According to DFT (r2SCAN), the (01-12) surface of Sc2(CN2)3 (space group R-3c) has a surface energy γ of 0.6 J/m^2.
According to r²SCAN+U, RbPbBiF6 (space group Cm) has a density of 6.47 g/cm3 and an E_hull (compound itself excluded from the hull) of 24 meV atom⁻¹.